{"formula": "Rh(acac)(CO)2 on Rh(211) pre-covered with 11.2 B atoms per nm²", "case": "1.78 nm² cell, acac: acetylacetonate", "xc": "rev-vdW-DF2", "remark": "this method missed its lab check on clean surfaces; the surface itself rearranges; an adsorbed state may be short-lived; it binds differently on the clean surface", "change in adsorption energy from the clean surface (positive if weaker) [eV]": 0.76}
{"formula": "AlH3(N(CH3)3) adsorbed on Mo(110) precovered with 8.0 Cl per nm²", "case": "1.12 nm² cell", "xc": "RPBE//rev-vdW-DF2", "remark": "the same calculation in rev-vdW-DF2 missed its lab check on clean surfaces; the layer rearranges into a higher form than its reference, and a lower one may exist; it may split as it lands; an adsorbed state may be short-lived", "change in adsorption energy from the clean surface (positive if weaker) [eV]": 2.28}
{"formula": "atomic H on Me-amd/Ru(10-15) (2.4 Me-amd per nm²)", "case": "1.69 nm² cell, Me-amd: N,N'-dimethylacetamidinate", "xc": "rev-vdW-DF2", "remark": "this method missed its lab check on clean surfaces; the clean surface's cell may differ in width", "change in adsorption energy from the clean surface (positive if weaker) [eV]": 0.05}
{"formula": "adsorbed SiHCl3 on the mixed Ru/Si-terminated (110) surface of CsCl-type RuSi with a precoverage of 7.2 Cl atoms per nm²", "case": "in-plane cell area 0.97 nm²", "xc": "optB88-vdW//rev-vdW-DF2", "remark": "the same calculation in rev-vdW-DF2 missed its lab check on clean surfaces; an adsorbed state may be short-lived; it may split as it lands; it binds differently on the clean surface", "change in adsorption energy from the clean surface (positive if weaker) [eV]": -0.09}
{"formula": "CH3/Ir(111) with 1.9 acac nm⁻² preadsorbed", "case": "1.61 nm² cell, acac: acetylacetonate", "xc": "optB88-vdW//rev-vdW-DF2", "remark": "the same calculation in rev-vdW-DF2 missed its lab check on clean surfaces; the clean surface's cell may differ in width", "change in adsorption energy from the clean surface (positive if weaker) [eV]": -0.02}
{"formula": "Al(C2H5)3 on Al/Sc-terminated Al3Sc(111) with 5.2 preadsorbed I atoms/nm²", "case": "in-plane cell area 1.16 nm²", "xc": "optB88-vdW//rev-vdW-DF2", "remark": "the same calculation in rev-vdW-DF2 missed its lab check on clean surfaces; it binds differently on the clean surface", "change in adsorption energy from the clean surface (positive if weaker) [eV]": 0.56}
{"formula": "AlH(CH3) adsorbed on Al-terminated RuAl(100) precovered with 13.0 F per nm²", "case": "1.07 nm² cell", "xc": "RPBE//rev-vdW-DF2", "remark": "the same calculation in rev-vdW-DF2 missed its lab check on clean surfaces; a bond is so stretched that an adsorbate may be little more than its pieces; the layer rearranges into a higher form than its reference, and a lower one may exist; it binds differently on the clean surface", "change in adsorption energy from the clean surface (positive if weaker) [eV]": -2.64}
{"formula": "Co(iPr-amd)2 adsorbed on Co/Si-terminated CoSi(100) precovered with 0.6 iPr-amd per nm²", "case": "1.56 nm² cell, iPr-amd: N,N'-diisopropylacetamidinate", "xc": "r2SCAN+rVV10//rev-vdW-DF2", "remark": "the same calculation in rev-vdW-DF2 missed its lab check on clean surfaces; the energy of spin polarization is rev-vdW-DF2's; an adsorbed state may be short-lived; close to its periodic image, so may depend on the cell's size; the slab's lower magnetic state isn't used; may be off by tenths of an eV, from the treatment of spin; may be bound too weakly, as this method favours another spin", "change in adsorption energy from the clean surface (positive if weaker) [eV]": 1.52}